O vacancy with 2 H atoms added near the interface between orthorhombic Hf0.5Zr0.5O2(100) and amorphous Al2O3, 0.0 Å deep in a-Al2O3, measured from interface 1; hybrid DFT (HSE06) (remark: one site in one model; a lower structure may be missing; the passivant doesn't stay bonded at the defect; binding against interstitial H probably comes from the glass's unlike sites, not an attraction; a nearby site is lower; a lower state of another sort isn't counted; its depth differs with its charge; not checked against measurements); binding energy (positive if bound) relative to 2 separate atoms of interstitial H 6.5 Å into the orthorhombic Hf0.5Zr0.5O2 (Fermi level at mid-gap of orthorhombic Hf0.5Zr0.5O2): 0.47 eV